Computed values

crystal, space group, case, theory, remark, result
NaS, "I4/mmm, No. 139", -, r²SCAN, -, electron effective mass 0.58 m0
BaIr4Si4, I4/m, -, HSE03, -, DOS near EF (about ±0.4 eV) 0.236 states/eV per atom
YLaSbO2, "I4mm, No. 107", "neutral Sb monovacancy (VSb), 25-atom cell, from the pure elements", r²SCAN, doubtful: the cell's symmetry or starting geometry may have kept it from a lower structure, defect formation energy 1.11 eV
TeSe2, R-3m, "sheet, 5 layers", rev-vdW-DF2, -, E_vac − E_VBM 5.64 eV
In6Ag3Ba2(10-10), "P-62m, No. 189", 7.4 Å film, r²SCAN, -, vacuum work function 2.95 eV
Ge3C(100), "Imm2, No. 44", 9.3 Å film, AM05, -, DOS near EF (about ±0.2 eV) 0.354 states/eV per atom
Pd4PtMg(100), "Cmmm, No. 65", 5.9 Å film, HSE06, -, vacuum work function 4.87 eV
ordered Ta0.375Nb0.625P, "P1, No. 1", "P-site Si (SiP) (site 1 of 5), 1 in 16", r²SCAN, -, substitutional energy 1.75 eV
MgRb2HF3, -, "(100)-oriented film, about 10 Å thick ({100} on the underlying tetragonal axes)", PBEsol, -, electron affinity 0.78 eV
ordered Ba0.5Ca0.5CuSi, "P-3m1, No. 164", -, SevenNet-l3i5 (machine-learned potential), -, lowest q = 0 optical phonon frequency ν_opt (minus sign if imaginary) 67.29 cm^-1
YLiS2(100), "I41/amd, No. 141", 10.8 Å film, HSE06, -, electron affinity 2.91 eV
AuCuSeS3, P21/m, "(001) surface, 15.3 Å film", r²SCAN, -, E_surf 0.25 J m⁻²
AgIBr2(100), "C2/m, No. 12", 3.7 Å film, LDA, -, E_vac − E_VBM 5.68 eV
NiPd2Pt2Fe4, -, "(100)-oriented film, about 11 Å thick (on the ordered crystal's own axes), with Ag for the outermost Pd", HSE06, -, maximum local spin moment 3.464 μ_B
ZrSnS3Se, Pmn21, -, rMS-RPBEl, doubtful, hole effective mass mh* harmonically averaged over directions 0.491 m0
V5S4(101), "I4/m, No. 87", 11.8 Å film, r2SCAN+D3(BJ)-ATM, -, DOS near EF (about ±0.2 eV) 0.624 states/eV per atom
ZrNa2Cl6, "R-3, No. 148", -, MS-PBEl, -, hole effective mass mh* harmonically averaged over directions 1.330 m0
In4Se3S, -, "Cl substituting for Se (site 3 of 3) in a sheet, 1 in 12", r2SCAN+D3(BJ), doubtful, substitutional energy 0.55 eV
ordered Sn0.5Ge0.5O2(100), "Pmmm, No. 47", 7.6 Å film, r²SCAN, -, electron affinity 5.85 eV
Ni7Nb2(001), "C2/m, No. 12", 5.9 Å film, rMS-RPBEl, -, vacuum work function 4.88 eV
ordered Mg0.625Cd0.375S, "P-4, No. 81", "Cd-site Cu (CuCd) (site 1 of 2), 1 in 6", PBEsol, -, cell spin magnetic moment 1 μ_B; maximum local spin moment 0.366 μ_B
Ni3C, "R-3c, No. 167", "C-site Si (SiC), 1 in 8", r²SCAN, -, length of lattice vector a 4.602 Å; c-axis length 12.99 Å; mean dopant-site bond length (CN = 6) 2.135 Å; ΔV_atom/V_atom 3.583 %
RhLiNa2H6(110), "Fm-3m, No. 225", 7.6 Å film, r²SCAN, -, E_surf 0.63 J m⁻²
VO2, "C2/m, No. 12", -, GAM, -, net spin moment 0.33 μ_B/atom
Sc4PdCu2Ga, R-3m, "(10-10) surface, 6.6 Å film", r²SCAN, -, DOS near EF (about ±0.2 eV) 0.673 states/eV per atom
MoTa7, "R-3m, No. 166", "neutral Ta monovacancy (VTa) (next to 14 Ta), 32-atom cell, Mo-rich", GAM, doubtful: it includes the strain energy of another functional's geometry, defect formation energy 4.97 eV
As2Te5, C2/m, -, HSE06+D3(BJ), -, DOS near EF (about ±0.4 eV) 0.077 states/eV per atom
Al5Mn(10-10), "P-62m, No. 189", 12.1 Å film, r2SCAN+rVV10, -, theoretical electronic band gap 0.00 eV
LiBiO3, R3c, "W substituting for Bi, 1 in 8", PBEsol, doubtful: two programs disagree under PBEsol, substitutional energy -5.54 eV
RuY2F2(100), "I4/mmm, No. 139", 7.0 Å film, BEEF-vdW, doubtful, vacuum work function 3.59 eV
WMo2Al8, C2/m, "Hg substituting for Al (next to 8 Al, 3 Mo and 1 W), 1 in 24", r2SCAN+SOC, -, DOS near EF (about ±0.4 eV) 0.259 states/eV per atom
Ti3V, -, "(110) film, about 11 Å thick, with Ta for the outermost Ti", LDA, -, vacuum work function 4.05 eV